DFT results

Li2Ni3F8 (P4332, No. 212), temperature: 300 / r²SCAN / fractional four-phonon contribution to the inverse lifetime of heat-carrying phonons at 300 K from Boltzmann transport theory at the r2SCAN level 6.6 % / MFP below which phonons contribute 50% of κ_lat at 300 K (r²SCAN, BTE) 67.1 nm
HfMnSi (Pnma), (201) surface / r²SCAN / workfunction 3.9 eV
Mg3CdS4 (P-43m) / r2SCAN+rVV10 / heat of formation -1.4 eV per atom
Ag2CrO4 (Pnma, No. 62) / the Bethe-Salpeter equation for an X-ray absorption spectrum (on r2SCAN's bands) (remark: at one of O's 3 sites) / σ_abs at the first O K-edge XAS peak (BSE) 2.39 Mb
Sc3Se2S (Immm, No. 71) / r2SCAN, for the best-conducting or the mean polarisation / E_pl of the lowest plasmon mode (best-conducting or average polarization) 2.58 eV
LaNi2In2 (010) surface (C2/m, No. 12), spin-restricted / r²SCAN / surface formation energy 1.2 J/m^2
Rb2CdSnTe4 (I-42m, No. 121) / r²SCAN / bulk modulus K 17 GPa
Na2MgGeTe4 (I-42m) / r2SCAN+rVV10 / theoretical energy band gap 0.5 eV
K2AgTaTe4 (Fddd, No. 70) / AMSET without the carriers' screening of phonons (r2SCAN's bands fitted to HSE06's, with spin-orbit coupling) / electron mobility at 600 K (AMSET) 1 cm²/Vs / AMSET-calculated power factor (PF) at 600 K, maximised over electron concentration 2.6 μW/(cm K²) / Seebeck coefficient calculated with AMSET at 600 K and an electron concentration of 10¹⁹ cm⁻³ -530 μV K⁻¹ / peak n-type ZT at 600 K with an assumed lattice thermal conductivity 0.15 / AMSET-calculated n-type mobility at 600 K along the axis with the second-highest mobility 1 cm²/Vs / 1/τ_POP (electrons, pure crystal, 600 K) 560.2 per ps
ordered Ga0.25Al0.75P (P-43m, No. 215) / HSE06 / net spin moment 0.0 μB per atom
corundum (Al2O3), temperature: 300 / HSE06 / largest eigenvalue of the κ_l tensor at 300 K (HSE06 + BTE) 38.11 W m-1 K-1 / direction-averaged LTC in the isotopically pure limit at 300 K (phonon BTE at the HSE06 level) 35.77 W m-1 K-1 / Γ_4ph/Γ_total of heat-carrying modes (300 K, BTE, HSE06) 3.1 % / phonon mean free path at 50% cumulative lattice thermal conductivity at 300 K (BTE, HSE06) 49.0 nm / HSE06 lattice thermal conductivity in the a direction at 300 K from the phonon BTE 34.53 W m-1 K-1 / κ_ph,b (300 K, HSE06 BTE) 34.53 W m-1 K-1; vs measured: thermal conductivity 0.3 W/(cm K) (corundum, in the basal plane, 298 K)
Tm2CdIn5 (P4/mmm, No. 123) / r²SCAN (remark: 4f moments left out) / net spin moment 0.0 μB per atom
Li2HgSnTe4 (I-42m, No. 121) / HSE06 / theoretical smallest valence-to-conduction band separation at the same k-point 1.24 eV
Ruddlesden-Popper Sr2MoO4 (001) surface / r²SCAN / workfunction 1.7 eV
rock-salt KBr (Fm-3m) / r2SCAN+rVV10 / calculated density 2.83 g/cc / E_compound − E_competing phases -303 meV per atom / atomization energy per atom 3.18 eV per atom; vs measured: density 2.75 g/cm³ (rocksalt), cohesive energy 3.08 eV per atom (NaCl type)
Ca3In2O6 (Pmc21, No. 26) / r²SCAN / high-frequency relative permittivity 3.90 / wavenumber of the lowest optical phonon at the Γ point 43 cm-1 / max. Gamma-point phonon frequency (incl. LO/TO splitting) 621 cm-1